DFT results

BeZrSi (space group P6_3/mmc, hexagonal) (under biaxial strain of +1.5% in the (10-10) plane, other dimensions fixed) was studied in revTPSS, where its total energy per atom referenced to zero strain equals 6.809 meV per atom and its average in-plane normal stress (+ tensile, − compressive) equals 5.025 GPa.